Simulation summary

HSE06 predicts that RhCoNi2Ag2 (Cm) has a net spin moment of 0.78 μB per atom.

r²SCAN gives W2CrMn (Fm-3m) (on the lattice of Nb2CrMn) a bulk elastic modulus of 185 GPa.